Computed values

Crystal; Theory; Remark; Result
I41md NbAs(001) on R-3m Al4C3(0001); r2SCAN+rVV10 with HSE06 band edges; this method failed a lab check: a barrier's change between two metals on one substrate; "electron injection barrier 1.59 eV; hole injection barrier 0.55 eV"
RuO₂(110)–monolayer BiOBr interface; r2SCAN+rVV10 with HSE06 band edges; this method failed a lab check: a barrier's change between two contacts, against spectra; electron injection barrier 0.245 eV
interface between a-Al₀.₈Si₀.₂O₀.₃₆N₀.₈₃ and 4H-SiC; r2SCAN with hybrid band edges; "a learned potential made the glass; this method failed a lab check: barrier for electrons"; conduction band offset (insulator relative to the semiconductor) 0.905 eV
SmRh(110)/Bi₁₂GeO₂₀(110) Schottky contact; r2SCAN+rVV10 with HSE06 band edges; "this method failed a lab check: a barrier's change between two metals on one substrate; 4f levels left out"; electron injection barrier 0.91 eV
CoSi₂/Cd₂SeTe(110); r2SCAN with HSE06 band edges; "this method failed a lab check: a barrier's change between two contacts on one III–V crystal; this method failed a lab check: a barrier's change between two nitrides or other such compounds on Si or Ge"; "electron injection barrier 0.00 eV; hole injection barrier 1.10 eV"
MoN(101̄1)/ZnAs(001) Schottky contact; r2SCAN+rVV10 with HSE06 band edges; this method failed a lab check: a barrier's change between two metals on one substrate; "electron injection barrier 0.44 eV; hole injection barrier 0.47 eV"
LiGaO₂(100) with an Au(001) overlayer; r2SCAN+rVV10 with HSE06 band edges; -; electron injection barrier 1.74 eV
amorphous Si0.8Ti0.2O2 on monolayer MoSe2; r2SCAN with hybrid band edges; "a learned potential made the glass; this method failed its lab check"; conduction band offset (insulator relative to the semiconductor) 1.491 eV